First-principles data

crystal & symmetry & system & theory & unit-cell edge length a [Å] & unit-cell parameter b [Å] & unit-cell edge length c [Å] & ρ [g/cc] & average nearest-neighbor distance [Å] \\
\hline
MoW$_2$Zr & P2/m, #10 & at 10 GPa & DFT (PBE) & 2.797 & 4.534 & 5.278 & 14.01 & 2.732 \\